Calculated properties

When a (001)-oriented slab of MnAsSe (thickness t ≈ 8 Å (ordered-cell indices)) is calculated with GGA-PBEsol, the magnetization M is 0.40 μB/atom.
When the (010) surface of BaVSn₂F₈ (P1̄) (5.5-Å-thick slab) is calculated with HSE06 hybrid DFT, the magnetization M is 0.25 μB/atom.
When the (101) surface of Nb₄CrSi₃ (I4/mcm) (6.6-Å-thick slab) is calculated with GGA-PBEsol (remark: doubtful), the magnetization M is 0.15 μB/atom.
When the (100) surface of VPt₇ (I4/mmm) (3.9-Å-thick slab) is calculated with PBEsol+SOC, the magnetization M is 0.00 μB/atom.
We ran GGA-PBEsol on the (001) surface of MoCo₂ (Cmcm) (4.1-Å-thick slab) and found that its magnetization M is 0.21 μB/atom.
We ran r2SCAN meta-GGA on the (100) surface of USiS (P4/nmm) (7.4-Å-thick slab) and found that its magnetization M is 0.67 μB/atom.
When the (11-20) surface of La2CoAlO6 (R-3) (5.4 Å film) is calculated with HSE06 hybrid DFT, the magnetization M is 0.40 μB/atom.
When the (100) surface of SmZn₂Al₂ (I4/mmm) (4.1-Å-thick slab) is calculated with r2SCAN meta-GGA (remark: not the ground state), the magnetization M is 1.30 μB/atom.
We ran HSE06 hybrid DFT on MgIn₂Ru₃Co₆C₃ (C2/m) and found that its magnetization M is 0.44 μB/atom.
We ran HSE06 hybrid DFT on a (110)-oriented slab of gadolinium chromate(V) (approximately 10 Å thick) and found that its magnetization M is 1.33 μB/atom.
When the (001) surface of B20 iron monosilicide (8.8-Å-thick slab) is calculated with WC, the magnetization M is 0.35 μB/atom.
When the (112̄0) surface of PdNiF₆ (R3̄) (9.8-Å-thick slab) is calculated with HSE06 hybrid DFT, the magnetization M is 0.25 μB/atom.
When a (11-20) film of VO (about 9 Å thick, with Se for the outermost O) is calculated with DFT-LDA, the magnetization M is 0.00 μB/atom.
We ran r2SCAN+rVV10 on the (110) surface of CoNi₂Cu₂Al₅ (P4mm) (8.2-Å-thick slab) and found that its magnetization M is 0.09 μB/atom.
We ran vdW-DF-C09 on the (001) surface of CrCoP (Pnma) (9.9-Å-thick slab) and found that its magnetization M is 0.56 μB/atom.
We ran TASK on the (112̄0) surface of TlCrVI₆ (P312) (10.6-Å-thick slab) and found that its magnetization M is 0.67 μB/atom.